Calculated properties

Compound & Space group & Method & Photon-energy span of the hyperbolic band [eV] & Chroma C* & CIELAB L* & CIE a* & CIELAB b* & Minimum principal-axis plasma energy ħω_p,min [eV] \\
\hline
Sc2OsPb & P4/mmm & r2SCAN meta-GGA & 0.00 & 2 & 77 & 1 & 1 & 4.55 \\
Mn$_{3}$Si & #225 & r2SCAN meta-GGA & 0.00 & 7 & 73 & -2 & -7 & 3.15 \\